Calculated properties

Calculations on a Ga atom (bonded to 4 O; 3.30 Å from the defect) at an O vacancy holding one H (charge -1; as H on metal; the missing O was bonded to 2 In and 1 Zn; nearest metals Zn at 1.8 Å, In at 2.3 Å, In at 2.3 Å, Ga at 3.2 Å and Ga at 3.7 Å) in amorphous InGaZnO4 of low density (4.75 g/cm³) with r2SCAN meta-GGA (remark: such values missed their lab check; a learned potential made the glass; metals trap two of the electrons, and in HSE06 such forms are almost never as stable as charge +1) yield a ⁷¹Ga quadrupole coupling constant (C_Q) of 26.6 MHz and a quadrupolar asymmetry parameter η_Q of 0.30.